Computed values

According to hybrid DFT (HSE06), Cu on Ga's site in beta-Ga2O3 in C2/m (charge 0, spin 1, on the Ga site with 6 O at a mean 2.00 Å, about Cs symmetry) has an integrated spin density summed over all Cu sites of 1.10 electrons, an integrated spin density summed over all Ga sites of 0.01 electrons and an integrated spin density summed over all O sites of 0.90 electrons.

At the rev-vdW-DF2//r2SCAN+rVV10 level, H2 adsorbed on a full inhibitor layer of ethanol (bound by EtOH → C2H5O* + ½ H2; 5.7 per nm²) on clean (0001) surface of ruthenium (1.57 nm² cell) (remark: r2SCAN+rVV10 missed its lab check on layers' densities and losses; includes a rearrangement of the surface; the adsorbed molecule has a nearly broken bond) shows an energy change on adsorption of the intact molecule (negative if bound) of -0.09 eV.

At the RPBE//rev-vdW-DF2 level, surface decomposition of CH2N* to HCN* + H* on the Al termination of Al3Ta(110) shows an Ea from the adsorbed reactant of 1.58 eV.

According to TASK on r2SCAN geometries, silicon-doped InAs (F-43m) with a dopant concentration of 5.6×10²⁰ atoms/cm³ (3.12% of the arsenic replaced) (periodic array of neutral dopants, at the undoped r2SCAN+rVV10 lattice, no spin-orbit coupling) (remark: not checked against measurements) has an E_VBM − EF (pristine host, rigid bands, equal hole concentration) of 0.188 eV and an electronic density of states at EF from the undoped band structure, held rigid with the same number of valence band holes of 4.5e+21 per eV per cm³.

At the a collision-limit estimate on ωB97M(2)//PBE0-D3(BJ) level, the gas-phase reaction GeH3(OMe) → GeH3 + OMe (remark: not checked against measurements) shows a log10(k∞,max/s⁻¹) at 200 °C of -22.4, a log10(k∞,max/s⁻¹) at 300 °C of -15.4 and a log10(k∞,max/s⁻¹) at 400 °C of -10.4.

According to HISS, a near-interface hydrogen interstitial in Al2O3/4H-SiC(0001) (2.5 Å into the 4H-SiC from interface 1, the Si face, (0001), of 4H-SiC against Al2O3, bonded to 1 C + 1 Si at charge +1, bonded to 3 Si at charge -1) (remark: one site in one model; its depth differs with its charge; the same calculation in HSE06 missed its lab check) has a thermodynamic transition level ε(+1/-1) relative to the 4H-SiC valence band maximum of 2.41 eV.

According to LAK on r2SCAN geometries, an In atom (bonded to 5 O; 2.73 Å from the defect) at interstitial H (charge -1; as H on metal; nearest metals Zn at 1.6 Å, Zn at 1.8 Å, In at 2.7 Å, In at 2.7 Å and Zn at 3.2 Å) in glassy InGaZnO4 (remark: such values missed their lab check, which had only other elements; a learned potential made the glass; usually not the lowest form at this charge; includes a lasting rearrangement of the glass) has a ¹¹⁵In quadrupolar coupling constant C_Q of 260 MHz.

According to RPBE, adsorbed W cluster of size n = 3 on Cu(100) (lowest form found, unreacted with the surface) (remark: the same calculation in r2SCAN+rVV10 missed its lab check) has an energy gain per atom on clustering of isolated adatoms (positive if clustering is favourable) of 2.06 eV, an energy required to detach a single atom from the cluster onto the bare surface as an isolated adatom of 2.97 eV, a per-atom energy with the bulk metal as zero of 2.62 eV and an Eb = (E_slab + n E_atom − E_cluster/slab)/n of 5.03 eV.